{"formula": "Ti-doped monoclinic Hf0.5Zr0.5O2 (P21/c) with 6.25% of cation sites substituted", "case": "clamped to the polar phase's (111) plane at -1% biaxial strain, in its own lowest orientation, one quasi-random Hf15Zr15Ti2O64 cell", "xc": "LDA", "remark": "not checked against measurements; the monoclinic phase is strongly distorted", "relative energy with respect to the ferroelectric Pca2_1 film [meV per formula unit]": 28.8}
{"formula": "Ti:HfO2 in the non-polar Pbcn phase, 6.25% Ti on cation sites", "case": "clamped to the polar phase's (001) plane at -2% biaxial strain, in its own lowest orientation, one quasi-random Hf30Ti2O64 cell", "xc": "r2SCAN", "remark": "not checked against measurements", "relative energy with respect to the ferroelectric Pca2_1 film [meV per formula unit]": -34.2}
{"formula": "Pca2₁ ZrO2 with 6.25% Sc on cation sites, compensated by vacancies on 1.56% of O sites", "case": "clamped to the polar phase's (001) plane at +2% biaxial strain, in its own lowest orientation, one quasi-random Zr30Sc2O63 cell", "xc": "r²SCAN+rVV10", "remark": "not checked against measurements", "relative energy with respect to the ferroelectric Pca2_1 film [meV per formula unit]": -13.7}
{"formula": "P42/nmc-phase Hf0.5Zr0.5O2 whose cation sites are 6.25% La and whose O sites are 1.56% vacant, the vacancies compensating the dopant", "case": "clamped to the polar phase's (111) plane at +1% biaxial strain, in its own lowest orientation, one quasi-random Hf15Zr15La2O63 cell", "xc": "PBEsol", "remark": "the same calculation in r2SCAN+rVV10 missed its lab check; the tetragonal cell is distorted, and is tetragonal only on average", "relative energy with respect to the ferroelectric Pca2_1 film [meV per formula unit]": 9.9}
{"formula": "polar orthorhombic (Pca21) HfO2", "case": "clamped to the polar phase's (011) plane at -1% biaxial strain, in its own lowest orientation", "xc": "PBEsol", "remark": "not checked against measurements", "relative energy with respect to the ferroelectric Pca2_1 film [meV per formula unit]": 0.0}
{"formula": "P42/nmc-phase HfO2 whose cation sites are 3.12% Ba and whose O sites are 1.56% vacant, the vacancies compensating the dopant", "case": "clamped to the polar phase's (001) plane at +1% biaxial strain, in its own lowest orientation, one quasi-random Hf31BaO63 cell", "xc": "PBEsol", "remark": "the same calculation in r2SCAN+rVV10 missed its lab check; the tetragonal cell is distorted, and is tetragonal only on average", "relative energy with respect to the ferroelectric Pca2_1 film [meV per formula unit]": 71.1}
{"formula": "tetragonal (P42/nmc) HfO2 with Ca on 3.12% of the cation sites and compensating vacancies on 1.56% of the O sites", "case": "clamped to the polar phase's (111) plane at -3% biaxial strain, in its own lowest orientation, one quasi-random Hf31CaO63 cell", "xc": "r²SCAN+rVV10", "remark": "this method missed its lab check; the tetragonal cell is distorted, and is tetragonal only on average", "relative energy with respect to the ferroelectric Pca2_1 film [meV per formula unit]": -23.2}
{"formula": "polar orthorhombic (Pca21) ZrO2 with Al on 6.25% of the cation sites and compensating vacancies on 1.56% of the O sites", "case": "clamped to the polar phase's (001) plane at -1% biaxial strain, in its own lowest orientation, one quasi-random Zr30Al2O63 cell", "xc": "HSE06 on r²SCAN+rVV10 geometries", "remark": "not checked against measurements", "relative energy with respect to the ferroelectric Pca2_1 film [meV per formula unit]": 0.0}
{"formula": "antipolar orthorhombic Pbca Hf0.5Zr0.5O2 with a cerium cation fraction of 6.25%", "case": "clamped to the polar phase's (111) plane at 0% biaxial strain, in its own lowest orientation, one quasi-random Hf15Zr15Ce2O64 cell", "xc": "HSE06 on r²SCAN+rVV10 geometries", "remark": "not checked against measurements", "relative energy with respect to the ferroelectric Pca2_1 film [meV per formula unit]": -6.0}
{"formula": "Mg-substituted Pbca HfO2 (antipolar orthorhombic), Mg/(all cations) = 3.12%, compensating O vacancy site fraction = 1.56%", "case": "clamped to the polar phase's (001) plane at -3% biaxial strain, in its own lowest orientation, one quasi-random Hf31MgO63 cell", "xc": "r2SCAN", "remark": "not checked against measurements", "relative energy with respect to the ferroelectric Pca2_1 film [meV per formula unit]": -85.4}
{"formula": "monoclinic (P21/c) ZrO2 with Y on 6.25% of the cation sites and compensating vacancies on 1.56% of the O sites", "case": "clamped to the polar phase's (001) plane at +2% biaxial strain, in its own lowest orientation, one quasi-random Zr30Y2O63 cell", "xc": "r2SCAN", "remark": "not checked against measurements", "relative energy with respect to the ferroelectric Pca2_1 film [meV per formula unit]": -73.1}
{"formula": "monoclinic P21/c Hf0.5Zr0.5O2 with 3.12% cation-site Mg doping and 1.56% of O sites vacant for charge compensation", "case": "clamped to the polar phase's (001) plane at -2% biaxial strain, in its own lowest orientation, one quasi-random Zr16Hf15MgO63 cell", "xc": "r2SCAN", "remark": "not checked against measurements", "relative energy with respect to the ferroelectric Pca2_1 film [meV per formula unit]": -41.9}
{"formula": "Ti-doped monoclinic ZrO2 (P21/c) with 6.25% of cation sites substituted", "case": "clamped to the polar phase's (111) plane at 0% biaxial strain, in its own lowest orientation, one quasi-random Zr30Ti2O64 cell", "xc": "r²SCAN+rVV10", "remark": "not checked against measurements; the monoclinic phase is strongly distorted", "relative energy with respect to the ferroelectric Pca2_1 film [meV per formula unit]": 28.6}
{"formula": "P42/nmc-phase ZrO2 whose cation sites are 3.12% Sr and whose O sites are 1.56% vacant, the vacancies compensating the dopant", "case": "clamped to the polar phase's (111) plane at -2% biaxial strain, in its own lowest orientation, one quasi-random Zr31SrO63 cell", "xc": "PBEsol", "remark": "the same calculation in r2SCAN+rVV10 missed its lab check; the tetragonal cell has distorted in this method", "relative energy with respect to the ferroelectric Pca2_1 film [meV per formula unit]": -7.5}
{"formula": "monoclinic (P21/c) ZrO2 with Ba on 3.12% of the cation sites and compensating vacancies on 1.56% of the O sites", "case": "clamped to the polar phase's (001) plane at +1% biaxial strain, in its own lowest orientation, one quasi-random Zr31BaO63 cell", "xc": "LDA", "remark": "not checked against measurements", "relative energy with respect to the ferroelectric Pca2_1 film [meV per formula unit]": -26.7}
{"formula": "polar orthorhombic (Pca21) ZrO2 with Ce on 6.25% of the cation sites", "case": "clamped to the polar phase's (111) plane at -2% biaxial strain, in its own lowest orientation, one quasi-random Zr30Ce2O64 cell", "xc": "LDA", "remark": "not checked against measurements", "relative energy with respect to the ferroelectric Pca2_1 film [meV per formula unit]": -0.3}
{"formula": "P42/nmc-phase Hf0.5Zr0.5O2 whose cation sites are 6.25% Gd and whose O sites are 1.56% vacant, the vacancies compensating the dopant", "case": "clamped to the polar phase's (001) plane at -2% biaxial strain, in its own lowest orientation, one quasi-random Hf15Zr15Gd2O63 cell", "xc": "r2SCAN", "remark": "the same calculation in r2SCAN+rVV10 missed its lab check; the tetragonal cell has distorted in this method", "relative energy with respect to the ferroelectric Pca2_1 film [meV per formula unit]": 10.5}
{"formula": "antipolar orthorhombic (Pbca) ZrO2 with Ge on 6.25% of the cation sites", "case": "clamped to the polar phase's (111) plane at -1% biaxial strain, in its own lowest orientation, one quasi-random Zr30Ge2O64 cell", "xc": "LDA", "remark": "not checked against measurements", "relative energy with respect to the ferroelectric Pca2_1 film [meV per formula unit]": -2.3}
{"formula": "P42/nmc-phase Hf0.5Zr0.5O2 whose cation sites are 3.12% Ca and whose O sites are 1.56% vacant, the vacancies compensating the dopant", "case": "clamped to the polar phase's (111) plane at -3% biaxial strain, in its own lowest orientation, one quasi-random Zr16Hf15CaO63 cell", "xc": "r2SCAN", "remark": "the same calculation in r2SCAN+rVV10 missed its lab check; the tetragonal cell is distorted, and is tetragonal only on average", "relative energy with respect to the ferroelectric Pca2_1 film [meV per formula unit]": -30.4}
{"formula": "polar orthorhombic (Pca21) ZrO2 with Mg on 3.12% of the cation sites and compensating vacancies on 1.56% of the O sites", "case": "clamped to the polar phase's (111) plane at +1% biaxial strain, in its own lowest orientation, one quasi-random Zr31MgO63 cell", "xc": "HSE06 on r²SCAN+rVV10 geometries", "remark": "not checked against measurements", "relative energy with respect to the ferroelectric Pca2_1 film [meV per formula unit]": 0.0}
{"formula": "tetragonal (P42/nmc) Hf0.5Zr0.5O2 with Y on 6.25% of the cation sites and compensating vacancies on 1.56% of the O sites", "case": "clamped to the polar phase's (111) plane at +2% biaxial strain, in its own lowest orientation, one quasi-random Hf15Zr15Y2O63 cell", "xc": "HSE06 on r²SCAN+rVV10 geometries", "remark": "the same calculation in r2SCAN+rVV10 missed its lab check; the tetragonal cell is distorted, and is tetragonal only on average", "relative energy with respect to the ferroelectric Pca2_1 film [meV per formula unit]": 11.0}
{"formula": "antipolar orthorhombic Pbca HfO2 with a cerium cation fraction of 6.25%", "case": "clamped to the polar phase's (111) plane at +3% biaxial strain, in its own lowest orientation, one quasi-random Hf30Ce2O64 cell", "xc": "r2SCAN", "remark": "not checked against measurements", "relative energy with respect to the ferroelectric Pca2_1 film [meV per formula unit]": 3.2}
{"formula": "polar orthorhombic (Pca21) ZrO2", "case": "clamped to the polar phase's (001) plane at -2% biaxial strain, in its own lowest orientation", "xc": "PBEsol", "remark": "not checked against measurements", "relative energy with respect to the ferroelectric Pca2_1 film [meV per formula unit]": -22.2}
{"formula": "Pca2₁ HfO2 with 3.12% Sr on cation sites, compensated by vacancies on 1.56% of O sites", "case": "clamped to the polar phase's (111) plane at +1% biaxial strain, in its own lowest orientation, one quasi-random Hf31SrO63 cell", "xc": "r2SCAN", "remark": "not checked against measurements", "relative energy with respect to the ferroelectric Pca2_1 film [meV per formula unit]": 0.0}
{"formula": "monoclinic P21/c ZrO2 with 6.25% cation-site Gd doping and 1.56% of O sites vacant for charge compensation", "case": "clamped to the polar phase's (001) plane at -3% biaxial strain, in its own lowest orientation, one quasi-random Zr30Gd2O63 cell", "xc": "r2SCAN", "remark": "not checked against measurements; the monoclinic phase is strongly distorted", "relative energy with respect to the ferroelectric Pca2_1 film [meV per formula unit]": -22.7}
{"formula": "P42/nmc tetragonal HfO2 containing 6.25% silicon on the metal sites", "case": "clamped to the polar phase's (111) plane at +1% biaxial strain, in its own lowest orientation, one quasi-random Hf30Si2O64 cell", "xc": "PBEsol", "remark": "the same calculation in r2SCAN+rVV10 missed its lab check; the tetragonal cell is distorted, and is tetragonal only on average", "relative energy with respect to the ferroelectric Pca2_1 film [meV per formula unit]": -9.7}
{"formula": "Pca2₁ Hf0.5Zr0.5O2 with 6.25% Sc on cation sites, compensated by vacancies on 1.56% of O sites", "case": "clamped to the polar phase's (001) plane at +2% biaxial strain, in its own lowest orientation, one quasi-random Hf15Zr15Sc2O63 cell", "xc": "LDA", "remark": "not checked against measurements", "relative energy with respect to the ferroelectric Pca2_1 film [meV per formula unit]": -13.1}